Calculated properties

With transition-state theory on r²SCAN+rVV10, we obtain for the reaction PH3(g) → PH2* + H* (dissociative adsorption) at the two atoms of the upper terrace's last dimer (bare Si and bare Si) on Si(001)-(2×1) with SB steps having rebonded edges and H passivation away from the reaction site (A = 4.73 nm² per surface cell) (remark: this method missed its lab check on barriers) a log10 of the rate of crossing the barrier in s⁻¹ (from the gas at 1 Torr, per free site, 400 °C) of 4.7, a log10 of the rate of crossing the barrier in s⁻¹ (from the gas at 1 Torr, per free site, 600 °C) of 4.2, a log10 of the rate of crossing the barrier in s⁻¹ (from the gas at 1 Torr, per free site, 800 °C) of 3.9, a log10 of the rate of crossing the barrier in s⁻¹ (from the gas at 1 Torr, per free site, 1000 °C) of 3.7, a log10 of the rate constant of crossing the barrier in s⁻¹ (from the adsorbed state, 400 °C) of 9.0 and a log10 of the rate constant of crossing the barrier in s⁻¹ (from the adsorbed state, 600 °C) of 9.9.